monoclinic Hf2Ti2SnS10 (space group No. 12) by r2SCAN+rVV10+SOC (remark: doubtful: it includes the strain energy of another functional's geometry) -> enthalpy of formation -1.48 eV/atom
rhombohedral Cs4HgP2 (space group No. 166) by HSE -> enthalpy of formation -0.40 eV/atom
monoclinic RePtFe2 (space group No. 12) by r²SCAN (remark: not the ground state; doubtful: it includes the strain energy of another functional's geometry) -> enthalpy of formation 0.15 eV/atom
tetragonal MgMnAu2 (space group No. 123) by OFR2 (remark: doubtful: it includes the strain energy of another functional's geometry) -> enthalpy of formation -0.33 eV/atom
monoclinic ordered Ta0.5Nb2.5S4 (space group No. 6) by rMS-RPBEl (remark: doubtful: it includes the strain energy of another functional's geometry) -> enthalpy of formation -1.04 eV/atom
Ba6Al3InO12 (space group Amm2) by DFT-LDA (remark: doubtful: it includes the strain energy of another functional's geometry) -> enthalpy of formation -3.09 eV/atom
tetragonal RhCoAl2 (space group No. 123) by r²SCAN (remark: doubtful) -> enthalpy of formation -0.86 eV/atom
monoclinic Sr4Pd3AuZn4 (space group No. 6) by HSE -> enthalpy of formation -0.60 eV/atom
cubic CaZnSn (space group No. 216) by r2SCAN+D3(BJ)-ATM -> enthalpy of formation -0.54 eV/atom
Co2AlSi (space group P4/mmm) by SCAN+rVV10 (remark: doubtful: it includes the strain energy of another functional's geometry) -> enthalpy of formation -0.60 eV/atom
tetragonal W2IrRh (space group No. 139) by PET-OMat-S (machine-learned potential) -> enthalpy of formation -0.23 eV/atom
orthorhombic MoCS (space group No. 36) by GGA-PBEsol -> enthalpy of formation 0.20 eV/atom
monoclinic TlIn3Ga4C6 (space group No. 6) by GGA-PBEsol -> enthalpy of formation 0.90 eV/atom
YInO3 (space group P63cm) by DFT-LDA (remark: doubtful: it includes the strain energy of another functional's geometry) -> enthalpy of formation -2.87 eV/atom
tetragonal Ni5GeS2 (space group No. 139) by rVV10 -> enthalpy of formation -0.36 eV/atom
orthorhombic TaRh6Pt5 (space group No. 65) by HSE (remark: doubtful: it includes the strain energy of another functional's geometry) -> enthalpy of formation -0.33 eV/atom